gas-phase dipolar dissociation e⁻ + CF₃CH₂CH₃ → CF₃CH₂⁻ + CH₃⁺ + e⁻, parent molecule: 1,1,1-trifluoropropane | r²SCAN-D4//ωB97X-D3(BJ) (remark: not checked against measurements) | thermochemical threshold energy at 0 K: 12.45 eV
a-In₂O₃, O atom (of a hydroxyl; neighbours In at 2.14 Å (which has 5 O), In at 2.25 Å (6 O); H at 0.989 Å; 0.99 Å from the defect) at interstitial H (charge +1; as a hydroxyl; nearest metals In at 2.7 Å, In at 2.7 Å, In at 2.8 Å, In at 3.1 Å and In at 3.3 Å), 1 eV broadening, energy scale calibrated to ZnO's measured peak | LAK with a full core hole on r²SCAN geometries (remark: such values missed their lab check; a learned potential made the glass; includes a lasting rearrangement of the glass) | onset of the O K-edge absorption (where the cross-section reaches 0.25 Mb): 532.70 eV | centroid of the O K-edge absorption (over 528 to 548 eV): 538.93 eV | peak energy of the O K-edge absorption (1st of 2 peaks): 534.9 eV | peak energy of the O K-edge absorption (2nd of 2 peaks): 537.6 eV
untwisted (0°) bilayer of ZrSe₂ atop GaSe with the bottom-to-top stacking sequence AbbA CaB, sites lettered from the bottom, anions in capitals, strained to a common lattice | r²SCAN+rVV10 (remark: not checked against measurements) | energy relative to AbbA BcA stacking: 13.93 meV per unit cell | interlayer spacing between the facing atomic planes: 3.260 Å | electrostatic potential step (vacuum above minus below): 7.8 mV | interlayer shear mode of rigid layers: 11.4 cm-1 | interlayer breathing mode of rigid layers: 26.9 cm-1 | electron transfer from the lower layer to the upper: -0.33 ×10¹² cm⁻²
gas-phase ion-pair formation e⁻ + GaH3(OMe2) → GaH3⁻ + Me2O⁺ + e⁻ | r²SCAN-D4//ωB97X-D3(BJ) (remark: not checked against measurements) | thermochemical threshold energy at 0 K: 9.69 eV
gaseous RuCp(CO)2, name: dicarbonyl(cyclopentadienyl)ruthenium | ωB97M-V//ωB97X-D3(BJ) | Ru 4d share of the orbital emptied by vertical ionization: 44 % | C 2p share of the orbital emptied by vertical ionization: 39 % | Ru 5s share of the orbital emptied by vertical ionization: 7 % | O 2p share of the orbital emptied by vertical ionization: 6 % | root-mean-square radius of the orbital emptied by vertical ionization: 1.9 Å
w-aluminum nitride, O dopant on a N site, charge +1, no free-carrier scattering, averaged over directions | PBEsol (partly with r²SCAN force constants) + T-matrix and Boltzmann transport (remark: the same calculation in r2SCAN missed its lab check on dopants that give free carriers; the defect's scattering is probably a little low) | threshold defect concentration (lowering the lattice thermal conductivity at 300 K by 10%): 7e+19 cm⁻³
gas-phase DEA channel HfF₄(PH₃) + e⁻ → HfF₄⁻ + PH₃ | r²SCAN-D4//ωB97X-D3(BJ) (remark: not checked against measurements) | thermochemical threshold energy at 0 K: -0.02 eV
amorphous In-Ga-Zn oxide (In:Ga:Zn = 4:1:1), O atom (bonded to 3 In and 1 Ga; 3.35 Å from the defect) at an O vacancy (charge 0; the missing O was bonded to 3 In and 1 Zn; nearest metals In at 1.9 Å, In at 2.0 Å, In at 2.4 Å, Zn at 2.7 Å and Ga at 3.6 Å) | r2SCAN meta-GGA (remark: such values missed their lab check; a learned potential made the glass; it may ionize in a larger cell) | quadrupole coupling C_Q of ¹⁷O: -3.22 MHz | field-gradient asymmetry η: 0.70
amorphous oxide of In and Zn in the atomic ratio 1:2, Zn atom (bonded to 4 O; 2.32 Å from the defect) at interstitial H (charge -1; as a hydroxyl; nearest metals Zn at 2.3 Å, Zn at 2.4 Å, Zn at 2.5 Å, In at 2.8 Å and Zn at 3.0 Å) | LAK on r²SCAN geometries (remark: such values missed their lab check; a learned potential made the glass; metals trap two of the electrons, and in HSE06 such forms are almost never as stable as charge +1) | quadrupole coupling C_Q of ⁶⁷Zn: -20.6 MHz
TiRh3 [Pm-3m] | DFT (PBEsol) (remark: not checked against measurements) | squared Drude plasma energy: 38.0 eV²
missing oxygen atom in amorphous In-Ga-Zn oxide with In, Ga and Zn in the atomic ratio 2:1:1, mean over sites | HSE06 (relaxed in HSE06) (remark: a learned potential made the glass; probably too shallow; leaves out levels buried in the valence band, so may be too shallow; some of its traps are shallow in r2SCAN, and may ionise in a larger cell) | filled Kohn-Sham defect level relative to the conduction band minimum (charge 0): -1.34 eV
(21-30)-plane 180° domain wall of wz-GaN, an IDB* with a kink every 2½ cells, whose step moves those kinks, at -2% biaxial strain across the polar axis | r²SCAN+rVV10 (remark: this method missed its lab check) | expansion across the wall: 5 pm
low-density amorphous structure of InGaZnO₄ at 5.24 grams per cubic centimetre, Zn atom (bonded to 4 O and 1 H; to 4 O without the defect; 2.01 Å from the defect) at interstitial H (charge -1; as H on metal; nearest metals In at 1.8 Å, Zn at 2.0 Å, Zn at 2.4 Å, Zn at 2.5 Å and In at 3.2 Å) | HSE06 on r²SCAN geometries (remark: such values missed their lab check; a learned potential made the glass; usually not the lowest form at this charge) | quadrupole coupling C_Q of ⁶⁷Zn: -28.7 MHz
adsorbate-free (111) surface of CoSi₂ with Si/Co/Si as its top three atomic layers, F atom (bonded to C; F-C 1.37 Å; one of 4 alike) of intact adsorbed hexafluorobutadiene, coverage 0.91 per nm² | PBEsol ΔSCF on r²SCAN+rVV10 geometries (remark: not checked against measurements; at best metastable, as a reacted form is lower) | core-level F 1s binding-energy shift (relative to F bonded to C in gaseous C4F6, 1.31 Å from its heavy neighbour, after adding the adsorbate-free surface's work function): -3.60 eV
Mg-Ta co-doped wurtzite AlN with 16.7% Mg and 8.33% Ta on the cation sites, (0001) film at +3% biaxial strain, one quasi-random Al36Mg8Ta4N48 cell, single domain | DFT-LDA (remark: not checked against measurements) | elastic constant C11: 295 GPa | elastic constant C12: 110 GPa | elastic constant C13: 118 GPa | elastic constant C33: 171 GPa | elastic constant C44: 114 GPa
amorphous Al₂O₃ bearing 7.2 OH groups per square nanometer, surface Al atom (bonded to 4 O, and to F of the adsorbate; 1.1 Å below the adsorbate-free surface's top heavy atom) beside reacted HF (split into F (on Al) and H (on O)), coverage 0.90 per nm² | r²SCAN+rVV10 (remark: one small patch, and a learned potential made the glass; the surface is metastable, as it has a lower form; other products may be lower) | shortest bond length Al-O: 1.78 Å | longest bond length Al-O: 2.01 Å | bond length Al-F (to the adsorbate): 1.71 Å
diamond cubic silicon [Fd-3m], interstitial As, charge +1, no free-carrier scattering, 1e20 defects/cm³, 300 K, relaxation-time approximation | HSE06 (partly with r²SCAN force constants) + T-matrix and Boltzmann transport (remark: the same calculation in r2SCAN missed its lab check on dopants that give free carriers; from a small supercell, whose images affect the defect strongly) | phonon frequency (below which 50% of the heat is carried): 1.1 THz | phonon mean free path (below which 50% of the heat is carried): 2200 nm
Hf(NEtMe)4 adsorbed on TiN(111), with a full layer of O in the places of the next N, coverage 0.68 per nm², intact | r²SCAN+rVV10 (remark: an idealized termination; a bond of the surface opens) | shortest bond from adsorbate N to surface Ti: 2.04 Å | largest change in Hf-N bond length on adsorption: 0.237 Å | largest change in C-N bond length on adsorption: 0.049 Å | largest change in C-H bond length on adsorption: -0.010 Å
protolytic cleavage of a ligand from WCl₅ by CH₃CH(CH₃)OH yielding W(CH₃CH(CH₃)O)Cl₄ and HCl in the gas phase | transition-state theory with Eckart tunneling on ωB97M-V//ωB97X-D3(BJ) (remark: this method missed its lab check on rates; overstated, as the saddle lies below the reactants; strong spin-orbit coupling is left out) | log10 of the reaction probability per collision (100 °C, high-pressure limit): -3.2 | log10 of the reaction probability per collision (200 °C, high-pressure limit): -3.8 | log10 of the reaction probability per collision (300 °C, high-pressure limit): -4.1 | log10 of the reaction probability per collision (400 °C, high-pressure limit): -4.3
reaction MoH(Cp)* → MoH* + (Cp)* on Mo(110) | r²SCAN+rVV10//rev-vdW-DF2 (remark: the same calculation in rev-vdW-DF2 missed its lab check) | activation barrier from the adsorbed reactant: 0.46 eV
gaseous ZnMe2(PMe3), name: dimethyl(trimethylphosphine)zinc | ωB97M-V//ωB97X-D3(BJ) | P 3p share of the orbital emptied by vertical ionization: 37 % | C 2p share of the orbital emptied by vertical ionization: 32 % | P 3s share of the orbital emptied by vertical ionization: 10 % | H 1s share of the orbital emptied by vertical ionization: 8 % | Zn 3d share of the orbital emptied by vertical ionization: 5 % | root-mean-square radius of the orbital emptied by vertical ionization: 2.2 Å
diffusion of the Sc vacancy along the Σ3 (112)[1-10] symmetric tilt grain boundary in L12 Al3Sc | r2SCAN meta-GGA (remark: not checked against measurements) | migration barrier (along [1-10]): 1.41 eV | migration barrier (along [11-1]): 2.72 eV | migration barrier in the easiest direction minus the bulk's: -2.46 eV | migration barrier in the easiest direction minus the bulk's, plus the segregation energy: -2.85 eV
pair of neutral Rb and Sr atoms in vacuum, lowest electronic state found | scalar-relativistic r²SCAN | energy of the next electron configuration found above the lowest (0.3 Å apart): 0.29 eV | energy of the next electron configuration found above the lowest (0.45 Å apart): 0.55 eV | energy of the next electron configuration found above the lowest (0.5 Å apart): 0.13 eV | energy of the next electron configuration found above the lowest (0.6 Å apart): 0.85 eV | energy of the next electron configuration found above the lowest (0.8 Å apart): 0.93 eV | energy of the next electron configuration found above the lowest (0.9 Å apart): 0.83 eV
bare (111) face of copper, (cyclopentadienyl)tris(dimethylamido)hafnium adsorbed on a full inhibitor layer of butylphosphonic acid (bound by BuPO3H2 → PC4H10O3* + ½ H2; 5.4 per nm²), 1.48 nm² cell | transition-state theory on optB88-vdW//r²SCAN+rVV10 (remark: not checked against measurements; with estimated vibrations) | log10 of the rate constant of molecular desorption in s⁻¹ (150 °C): 11.2 | log10 of the rate constant of molecular desorption in s⁻¹ (250 °C): 12.7